Task: estimate the GLLB-SC result for a two-dimensional structure of monoclinic Mo2S3Te [Cm] (2 layers).
Answer: direction-averaged hole mass mh (harmonic mean) 2.033 m_e

Task: estimate the PET-MAD-S 1.6 (machine-learned potential) result for the point defect V(S) (q = 0) (site 3 of 3) in trigonal Nb2S3Se5W2 [P3m1] (36-atom cell, from the pure elements) (remark: doubtful: it includes the strain energy of another functional's geometry).
Answer: E_form 2.99 eV